First-principles data

DFT (PBEsol) predicts that the neutral Ti$_{Cu}$ defect in intermetallic Ti$_6$CuZn in P4/mmm (32-atom cell, from the pure elements) has a formation energy E$_f$ of 0.44 eV.

MACE-MPA-0 (machine-learned potential) gives a neutral Ge-on-Ni antisite (next to 2 Ge, 4 Ni and 4 Si) in Ni3GeSi2 in P21/m (24-atom cell, from the pure elements) a formation energy E$_f$ of 2.65 eV.

DFT (r2SCAN) predicts that a neutral Ge vacancy in FeNi6Ge in P4/mmm (32-atom cell, from the pure elements) has a formation energy E$_f$ of 2.32 eV.

r2SCAN+rVV10 predicts that the neutral V$_{Ni}$ defect (site 1 of 3) in calcium nickel indium antimonide Ca$_2$Ni$_4$InSb$_3$ in P$\bar{4}$m2 (30-atom cell, from the pure elements) has a formation energy E$_f$ of 0.33 eV.